{"formula": "gas-phase fragmentation of the HfOI2⁻ anion to HfI2⁻ and atomic oxygen", "xc": "ωB97M-V//ωB97X-D3(BJ)", "remark": "not checked against measurements", "D(0 K) [eV]": 8.11}